First-principles data

amorphous InGaZnO4 (cooled at 270 K/ps), O atom (bonded to 1 In, 1 Ga and 1 Zn; 3.21 Å from the defect) at an O vacancy holding one H (charge -1; as H on metal; the missing O was bonded to 1 In, 1 Ga and 2 Zn; nearest metals Ga at 1.9 Å, In at 2.2 Å, Zn at 2.2 Å, Zn at 2.7 Å and Zn at 3.6 Å) by LAK on r2SCAN geometries (remark: such values missed their lab check; a learned potential made the glass; it may ionize in a larger cell; metals trap two of the electrons, and in HSE06 such forms are almost never as stable as charge +1) → electric quadrupole coupling constant C_Q of the O-17 nucleus -3.75 MHz